First-principles data

crystal & case & functional & remark & vibrational frequency in the harmonic approximation [cm-1] \\
\hline
hydroxylated α-cristobalite SiO2(101) (single silanols, 4.9 OH/nm²) & band of the O-H stretch of OH bonded to La (one mode per cell) at the reacting site before the step La-O-H* + HfCl4 → La-O-HfCl3* + HCl (earlier: LaCp3 binds at O-H and loses Cp as CpH, then H2O replaces the grafted group's Cp with OH, releasing CpH (twice)), computational cell 1.6 nm² in area & rev-vdW-DF2 & such values missed their lab check in r2SCAN+rVV10; other bonds also changed, which the equation doesn't show & 3744 \\